Calculated properties

r²SCAN predicts that MgCd$_4$S$_5$ (R3m) has a r²SCAN energy gap without spin-orbit interaction of 1.83 eV.